Computed values

Crystal, Symmetry, Functional, Remark, Heat of formation [eV atom⁻¹]
ZnHgMg3Te5, R3m, vdW-DF-C09, doubtful: it includes the strain energy of another functional's geometry, -0.57
CuSrSi2, Cmcm, DFT-PBEsol, -, -0.41